Calculated properties

clean (1̄11)-oriented monoclinic ZrO₂ surface, F atom (bonded to 2 Zr of the surface) of reacted ClF3 (split into ClF (on O and Zr) and 2 × F (on Zr)), surface coverage 0.75 nm⁻² by r2SCAN+rVV10 (remark: other products may be lower) => length of the shortest bond from fluorine to surface zirconium 2.08 Å, max. F-Zr bond length (adsorbate-substrate) 2.24 Å, perpendicular height above the outermost heavy atom of the adsorbate-free substrate 0.0 Å